Q: What does rev-vdW-DF2 give for cyclo-C(O)CHCHCHCHCHCHCH_ads at the Cu(111) surface?
A: The minimum bond length from adsorbed-species oxygen to surface copper is 2.11 Å, the minimum bond length from adsorbed-species carbon to surface copper is 2.20 Å, the d_O–C of the adsorbed species is 1.35 Å and the longest intra-adsorbate C-C bond length is 1.45 Å.